Calculated properties

We ran r²SCAN on La2Cu2Al3Ga3 in C2 and found that its S-wave velocity of the polycrystalline material is 3.114 km/s and its Debye temperature (elastic) is 383.4 K.